Calculated properties

Boltzmann equation in r2SCAN run on ScAlO3 perovskite (Pnma) finished: fraction of the phonon thermal conductivity carried by interband tunneling at 300 K (r2SCAN BTE) = 5.52 %, ratio of maximum to minimum directional lattice thermal conductivity at 300 K from the Boltzmann transport equation with the r2SCAN functional = 1.16, lattice contribution to the thermal conductivity along the least conducting axis at 300 K, calculated by solving the BTE with the r²SCAN functional = 10.87 W/m·K, r2SCAN BTE mode-averaged phonon linewidth normalized by frequency at 300 K = 1.21 %, average lattice thermal conductivity at 300 K (r2SCAN) = 11.7 W/m·K
r2SCAN+rVV10 run on Ba2GeTe2Se2 (P21/m) finished: magnetization M = 0.00 Bohr magnetons per atom
G0W0@r2SCAN (with r2SCAN's spin-orbit coupling added) run on GaAs finished: minimum vertical band gap from one-shot GW with spin-orbit coupling = 1.47 eV, calculated G0W0+SOC direct–fundamental gap difference = 0.00 eV
DFT (r2SCAN) run on Zn2GaO2N (Cmc21), (010) facet finished: ionisation energy = 5.83 eV
phonons at Γ and the response to a field (r2SCAN+rVV10) run on ottemannite Sn2S3, temperature: 300, bands: hse06, carriers: electrons, doping: 19 finished: total (electronic + ionic) dielectric constant passed to AMSET = 19.0, effective polar optical phonon energy = 25 meV
r2SCAN+rVV10 run on Sb3Se2 (C2/m), (10-1) facet (remark: perhaps lowered by a distortion) finished: surface energy σ = 0.26 J m⁻²
DFT (r2SCAN) run on Ca3SnH2 (Cmcm) finished: heat of formation = -0.75 eV/atom
DFT (r2SCAN) run on Ta6Cu8Be15 (Fm-3m) finished: heat of formation = -0.23 eV/atom
r2SCAN+rVV10 run on ZnSnSbP (Cc) finished: volumetric mass density = 5.31 g/cc, energy above the convex hull of competing phases = 24 meV atom⁻¹, atomisation energy per atom = 3.02 eV/atom
r2SCAN+U run on KNa2BaFeTi3Si4O18 (P1) (remark: without LO-TO splitting) finished: ω_max(Γ) = 1060 1/cm
DFT (r2SCAN) run on FeCo4Ni4 (I4/mmm), (211) facet finished: surface energy σ = 2.56 J m⁻²
r2SCAN+rVV10 run on ordered Cs0.5Na0.5AgTe (C2/m) finished: heat of formation = -0.69 eV/atom
r2SCAN+rVV10 run on SiTe (R3m), (0001) facet finished: surface energy σ = 0.36 J m⁻²
r2SCAN+rVV10 run on YAsTe (Pnma) finished: magnetization M = 0.00 Bohr magnetons per atom
hybrid DFT (HSE06) run on double perovskite Ca3TeO6 finished: phonon thermal conductivity along a at 300 K from the BTE with HSE06 force constants = 3.02 W/m·K, lattice thermal conductivity along the b axis at 300 K from the Boltzmann transport equation with HSE06 = 3.12 W/m·K, κ_L along c at 300 K (HSE06, phonon BTE) = 2.94 W/m·K, mean free path above which phonons carry half of the heat at 300 K (Boltzmann transport, HSE06) = 20.6 nm, average isotopically pure lattice thermal conductivity at 300 K (BTE, HSE06) = 3.06 W/m·K, fraction of the scattering of heat-carrying phonons arising from four-phonon (4ph) processes in an HSE06 Boltzmann transport calculation at 300 K = 16.1 %
DFT (r2SCAN) run on BaLuCuFeO5 (P4mm) finished: maximum magnetic moment on an individual atom = 3.57 μB, J_s = 0.00 T, energy of the lowest non-ferromagnetic order relative to the ferromagnetic state = -156 meV per magnetic atom